First-principles data

| Formula | Symmetry | System | Theory | Result |
|---|---|---|---|---|
| Au$_2$Ag$_3$ | - | (100)-oriented film, thickness ≈ 10 Å, Zn substituted for the outermost Ag | HSE06 | D(E) averaged from about 0.2 eV below to about 0.2 eV above E$_F$ 0.298 states/eV per atom |
| Ag$_3$AsS$_4$ | Pmn2$_1$ | - | mBJ | computed max. energy gap near E$_F$ 1.349 eV; computed energy separation between the highest filled and lowest empty states 1.349 eV |
| ordered Nb$_2$W$_{0.5}$Mo$_{2.5}$ | P4/mmm | - | PBEsol+DMFT | maximum long-time d-shell magnetic moment in the paramagnetic phase 0.060 μ_B; largest unscreened (instantaneous) d-shell local moment 1.753 μ_B |
| Cu$_2$InSn | Pmmn | (001) slab, 21.3 Å thin film | PET-MAD-S 1.6 (machine-learned potential) | surface energy per unit area 0.80 J m⁻² |